In experiments on LiYF4 (I41/a), the optical gap is 10.7 eV (single crystal, reflection spectra). With HSE06@PBE, we obtain for rhombohedral lithium yttrium fluoride LiYF₄ in R-3m a calculated smallest direct gap of 8.942 eV.